First-principles data

We ran r2SCAN meta-GGA on intermetallic LiGaAl (Cmmm) and found that its ΔEf is -0.2 eV/atom.
When the lanthanum lutetium aluminum oxide LaLuAl2O6 (Pmn2_1) is calculated with r2SCAN meta-GGA, the ΔEf is -3.6 eV/atom.
We ran r2SCAN meta-GGA on HoGa3(BO3)4 (R32) and found that its ΔEf is -2.6 eV/atom.
When the sodium calcium copper oxide NaCaCuO2 (I4mm) is calculated with LAK, the ΔEf is -2.0 eV/atom.
When YSc2B2N3 (Cmmm) is calculated with DFT (PBEsol), the ΔEf is -1.5 eV/atom.
When Cs2SiOS2 (C2/m) is calculated with r2SCAN+rVV10, the ΔEf is -1.8 eV/atom.
When YSiB (P-6m2) is calculated with r2SCAN meta-GGA, the ΔEf is -0.7 eV/atom.
We ran DFT (PBEsol) on intermetallic Th3PtCd5 (P-62m) and found that its ΔEf is -0.4 eV/atom.